Computed values

| compound | space group | functional | electron effective mass mn* (density of states) [m₀] | electron effective density of states (Nc) at 300 K [cm^-3] | energy difference between the first and second conduction bands [eV] | hole effective mass mp* [m₀] | hole density-of-states effective mass [m₀] | effective DOS Nv (T = 300 K) [cm^-3] |
|---|---|---|---|---|---|---|---|---|
| germanium disulfide | I-42d | r2SCAN | 2.3 | 8.5e+19 | 0.00 | 1.4 | 1.9 | 6.7e+19 |
| KAsTeO6 | P312 | r2SCAN | 0.59 | 1.1e+19 | 2.27 | 14 | 25 | 3.2e+21 |